Calculated properties

We ran phonons alone in r2SCAN, at 300 K on α-thorium dicarbide and found that its electron mean free path λ at 300 K (r2SCAN) is 11.2 nm.
When rhombohedral ScInF6 (No. 148) is calculated with r2SCAN+rVV10, without spin-orbit coupling, over all directions, the me* is 0.70 m_e.
We ran r2SCAN, from the optical spectrum on tetragonal Ti4NbN4 (No. 87) and found that its Drude plasma energy ħω_p is 3.74 eV.
We ran r2SCAN meta-GGA on tetragonal Sc4GaS3 (No. 139) and found that its line resistivity at 8 nm linewidth and 300 K (square cross-section, r2SCAN) is 51.1 μΩ cm.